Computed values

W(110) (clean surface), bis(ethylbenzene)molybdenum adsorbed on a full inhibitor layer of acetylacetone (enol) (bound by Hacac → C5H7O2* + ½ H2; 2.7 per nm²), supercell area of 1.48 nm² by r2SCAN+rVV10 → shortest distance from the molecule's H to an inhibitor's H 2.21 Å, height of the precursor's Mo above the undisturbed layer's top heavy atom 3.7 Å, net Bader charge of the adsorbed molecule 0.15 e